Simulation summary

Crystal	Space group	measured	Theory	Remark	Formation energy [eV/atom]
orthorhombic LuAlC	#63	-	r2SCAN	-	-0.6
rocksalt indium monoselenide	-	InSe (phase not stated): formation enthalpy -28.2 kcal/mol, or -0.611 eV/atom (298 K, combustion calorimetry)	PBEsol	-	-0.4
tetragonal CrRu5Si4	#123	-	r2SCAN+rVV10	not the ground state	-0.5
monoclinic Bi2GaSbTe6	#8	-	r2SCAN+rVV10	-	-0.2
tetragonal As2O2Te	#139	-	HSE06	-	-0.2
C6H14AuN4O12	P-1	-	vdW-DF-C09	doubtful: it includes the strain energy of another functional's geometry	-0.8
Gd2NiAl4Si2	I4/mmm	-	MACE-MPA-0 (machine-learned potential)	-	-0.6
tetragonal SiGe	#95	-	WC	doubtful: it includes the strain energy of another functional's geometry	0.0
tetragonal CrNb2CN2	#139	-	PET-OMat-S (machine-learned potential)	-	-0.6
monoclinic Pt3Si4	#12	-	PBEsol	-	-0.6
orthorhombic IrAsS	#31	-	PBEsol	-	-0.6
orthorhombic scandium(III) selenide	#71	-	RPA@r2SCAN	-	-1.4
triclinic Li4In2Al2Se3S5	#1	-	PET-MAD-S 1.6+D3(BJ) (machine-learned potential)	-	-1.3
rhombohedral Cd5Hg2Te7	#160	-	r2SCAN	-	-0.5
IrPtNi4Al6	I4mm	-	LDA	doubtful: it includes the strain energy of another functional's geometry	-0.8
trigonal Ta3WTi2C6	#164	-	LDA	doubtful: it includes the strain energy of another functional's geometry	-0.6
monoclinic indium selenide bromide	#11	-	LDA	doubtful: it includes the strain energy of another functional's geometry	-0.8
monoclinic Hf4Pt2In5	#10	-	PET-OMAD-S (machine-learned potential)	-	-0.5
Ca2MnO4	I4/mmm	-	r2SCAN	not the ground state	-2.8
tetragonal La2Sn2O5Se2	#139	-	AM05	doubtful: it includes the strain energy of another functional's geometry	-2.0
TaNb7N4	P3m1	-	PBEsol	-	-0.9
MnCo3Pd	Imm2	-	HSE06	doubtful: it includes the strain energy of another functional's geometry	0.0
trigonal FeCo9Pt2	#156	-	PET-OMat-S (machine-learned potential)	-	0.0
tetragonal HfGeN2O	#107	-	HSE06	-	-1.3
monoclinic K2TaNbO6	#8	-	r2SCAN	-	-2.9
tetragonal PbHfN2	#129	-	vdW-DF-cx	-	-1.1
monoclinic Sr2N2S	#15	-	PBEsol	-	-1.2
rhombohedral HgCd3Se2Te2	#160	-	HSE06	-	-0.6
Zr2Co3Ni	R-3m	-	SevenNet-l3i5 (machine-learned potential)	-	-0.4
V2CrMn	Fm-3m	-	RPA@PBEsol	doubtful: it includes the strain energy of another functional's geometry	-0.2
CrCoF6	R-3	-	WC	doubtful: it includes the strain energy of another functional's geometry	-2.2
rhombohedral MgLa2ZrO6	#148	-	r2SCAN+rVV10	-	-3.7